DFT results

Calculations on an O atom (in C9H17N2O3Zr; bonded to H and O; accepting an H bond from O, donating an H bond to O) of the adsorbed product of the step O-Zr(C5H5)(NMe2)2* + O3 → O-Zr(C5H5)(NMe2)(NMeCH2-OOOH)* (earlier: ZrCp(NMe2)3 binds at O-H and loses NMe2 as HNMe2) on monoclinic ZrO₂(-111) hydroxylated to 4.5 bridged OH groups/nm² (coverage 0.75 per nm²) with HSE06 ΔSCF on r²SCAN+rVV10 geometries (remark: its lab check passed, but had no case like this; the product may have lower forms; less sure, as electrons probably drifted into a level that the hole pulls down) yield a core-level O 1s binding energy (from the vacuum level of the adsorbate-free surface, calibrated to one measured line) of 538.51 eV and a core-level O 1s binding-energy shift (relative to the substrate's own line) of 3.88 eV.
Calculations on a surface O atom (bonded to 2 Al, and to Al of the adsorbate; accepting an H bond from O; level with the adsorbate-free surface's top heavy atom) beside the adsorbed product of the step O-AlMe(OiPr)* + O3 → O-AlMe(OCMe2-OOOH)* (earlier: AlMe2(OiPr) monomer binds at O-H and loses Me as CH4) on hydroxylated (0001) surface of α-Al₂O₃ with a bridging OH density of 15.3 nm⁻² (coverage 0.73 per nm²) with r²SCAN ΔSCF on r²SCAN+rVV10 geometries (remark: its lab check passed, but had no case like this; the product may have lower forms) yield a core-level O 1s binding energy (from the vacuum level of the adsorbate-free surface, calibrated to one measured line) of 533.93 eV, a core-level O 1s binding-energy shift (relative to the substrate's own line) of -0.31 eV, an initial-state part of the O 1s shift (relative to the substrate's own line) of -0.57 eV and a final-state (screening) part of the O 1s shift (relative to the substrate's own line) of 0.26 eV.
Calculations on a surface O atom (bonded to Si, and to Si of the adsorbate; accepting an H bond from O; 0.2 Å above the adsorbate-free surface's top heavy atom) beside the adsorbed product of the step O-H* + Si2Cl6 → O-Si(SiCl3)Cl2* + HCl (SiCl3 = trichlorosilyl) on alpha-quartz SiO₂(0001) bearing 9.7 geminal silanol groups per square nanometer (coverage 0.70 per nm²) with HSE06 ΔSCF on r²SCAN+rVV10 geometries (remark: its lab check passed, but had no case like this; the product may have lower forms) yield a core-level O 1s binding energy (from the vacuum level of the adsorbate-free surface, calibrated to one measured line) of 538.25 eV and a core-level O 1s binding-energy shift (relative to the substrate's own line) of 0.26 eV.
Calculations on an O atom (in C12H10Co2O6; bonded to C; one of 3 alike) of reacted dicobalt hexacarbonyl tert-butylacetylene (rearranged) on clean (-111)-oriented monoclinic HfO₂ surface (coverage 0.76 per nm²) with HSE06 ΔSCF on r²SCAN+rVV10 geometries (remark: its lab check passed, but had no case like this; other products may be lower; less sure, as electrons probably drifted into a level that the hole pulls down) yield a core-level O 1s binding energy (from the vacuum level of the adsorbate-free surface, calibrated to one measured line) of 539.62 eV and a core-level O 1s binding-energy shift (relative to the substrate's own line) of 4.14 eV.
Calculations on a surface O atom (bonded to 2 In, and to O of the adsorbate; 0.2 Å above the adsorbate-free surface's top heavy atom) beside adsorbed atomic O on pristine bixbyite-type In₂O₃(111) (coverage 0.56 per nm²) with r²SCAN ΔSCF on r²SCAN+rVV10 geometries (remark: a bond of the surface opens) yield a core-level O 1s binding energy (from the vacuum level of the adsorbate-free surface, calibrated to one measured line) of 536.13 eV, a core-level O 1s binding-energy shift (relative to the substrate's own line) of 1.19 eV, an initial-state part of the O 1s shift (relative to the substrate's own line) of 0.58 eV and a final-state (screening) part of the O 1s shift (relative to the substrate's own line) of 0.61 eV.
With r²SCAN ΔSCF on r²SCAN+rVV10 geometries, we obtain for an O atom (in C4H9O; bonded to C, and to Ti of the surface; accepting an H bond from O) of the adsorbed product of the step OH* + tBuOH → OtBu* + H2O on hydroxylated anatase TiO2(001), with 4.7 terminal OH per nm² (coverage 0.78 per nm²) (remark: the real surface's full reconstruction is left out; the product may have lower forms) a core-level O 1s binding energy (from the vacuum level of the adsorbate-free surface, calibrated to one measured line) of 536.55 eV, a core-level O 1s binding-energy shift (relative to the substrate's own line) of 0.89 eV, an initial-state part of the O 1s shift (relative to the substrate's own line) of 0.22 eV and a final-state (screening) part of the O 1s shift (relative to the substrate's own line) of 0.67 eV.
With r²SCAN ΔSCF on r²SCAN+rVV10 geometries, we obtain for a surface O atom (bonded to Ir, and to Ti of the adsorbate; 0.8 Å above the adsorbate-free surface's top heavy atom) beside intact adsorbed TiBr4 on Ir(111)-(2×2) with 0.25 ML of O in fcc sites (coverage 0.98 per nm²) (remark: its lab check passed, but had no case like this; at best metastable, as a reacted form is lower; a bond of the surface opens) a core-level O 1s binding energy (from the Fermi level, calibrated to one measured line) of 529.72 eV.
With r²SCAN ΔSCF on r²SCAN+rVV10 geometries, we obtain for a surface O atom (bonded to H and Zn, and to Ga of the adsorbate; accepting an H bond from O; 0.1 Å above the adsorbate-free surface's top heavy atom) beside the adsorbed product of the step O-H* + GaMe3 → O-GaMe2* + CH4 on hydroxylated w-ZnO(10-10), 3.0 OH_t + 3.0 OH_b + 3.0 H₂O per nm² (coverage 0.75 per nm²) (remark: its lab check passed, but had no case like this; the product may have lower forms) a core-level O 1s binding energy (from the vacuum level of the adsorbate-free surface, calibrated to one measured line) of 536.83 eV, a core-level O 1s binding-energy shift (relative to the substrate's own line) of 1.88 eV, an initial-state part of the O 1s shift (relative to the substrate's own line) of 0.60 eV and a final-state (screening) part of the O 1s shift (relative to the substrate's own line) of 1.28 eV.
Calculations on a surface O atom (bonded to H and 2 La; 0.1 Å above the adsorbate-free surface's top heavy atom) beside the adsorbed product of the step O-Zr(NEtMe)3* + H2O → O-Zr(NEtMe)2(OH)* + HNEtMe (earlier: Zr(NEtMe)4 binds at O-H and loses NEtMe as HNEtMe) on hydroxyl-covered hexagonal La₂O₃(0001) bearing 10.0 OH groups per square nanometer (coverage 0.83 per nm²) with PBEsol ΔSCF on r²SCAN+rVV10 geometries (remark: its lab check passed, but had no case like this; one of several forms of this termination; the surface is metastable, as it has a lower form; the product may have lower forms; a little less sure, as it converged slowly) yield a core-level O 1s binding energy (from the vacuum level of the adsorbate-free surface, calibrated to one measured line) of 534.40 eV.
Calculations on an O atom (bonded to C and Si, and to Mo of the surface; one of 2 alike) of intact adsorbed (3-aminopropyl)triethoxysilane on bare Mo(110) (coverage 0.65 per nm²) with RPBE ΔSCF on r²SCAN+rVV10 geometries (remark: its lab check passed, but had no case like this) yield a core-level O 1s binding energy (from the Fermi level, calibrated to one measured line) of 532.98 eV.
Calculations on a surface O atom (bonded to Ru, and to Si of the adsorbate; 0.7 Å above the adsorbate-free surface's top heavy atom) beside intact adsorbed SiH2(NMe2)2 on Ru(0001)-p(2×2)-O (θ = 1/4, hcp sites) (coverage 0.99 per nm²) with PBEsol ΔSCF on r²SCAN+rVV10 geometries (remark: its lab check passed, but had no case like this; at best metastable, as a reacted form is lower; a bond of the surface opens) yield a core-level O 1s binding energy (from the Fermi level, calibrated to one measured line) of 529.49 eV.